Calculated properties

[r²SCAN+rVV10] Pb₂SnZr₃O₉ (P-3m1, No. 164): hole effective mass (harmonic mean over directions) = 0.514 m0
[PBE+D3(BJ)] ordered Ga₀.₆₂₅Al₀.₃₇₅Se (P3m1, No. 156): hole effective mass (harmonic mean over directions) = 0.307 m0
[DFT-r2SCAN] Mg₂ZrTiO₆ (I4/m, No. 87) (remark: doubtful): hole effective mass (harmonic mean over directions) = 0.862 m0
[DFT-PBEsol] open-framework Si (Si24), -3.6% uniaxial deformation along [010] (remark: doubtful: the gap is so narrow that the bands may be inverted): hole effective mass (harmonic mean over directions) = 0.283 m0 [measured: unstrained Si (Fd-3m): hole mass 0.52 m_e]
[GLLB-SC] ordered W₀.₂₅Mo₀.₇₅S₂, 2D sheet, +4.5% uniaxial strain along the shortest lattice vector, other dimensions fixed: hole effective mass (harmonic mean over directions) = 1.590 m0
[DFT-PBEsol] ZrSiN₂O (Cc, No. 9) (remark: doubtful): hole effective mass (harmonic mean over directions) = 1.907 m0
[DFT-PBE] ordered Si₁.₅Ge₁.₅N₄ (C2, No. 5) (remark: doubtful): hole effective mass (harmonic mean over directions) = 1.425 m0
[DFT (LDA)] KAu₂Br₃ (Cmcm, No. 63) (remark: doubtful): hole effective mass (harmonic mean over directions) = 0.866 m0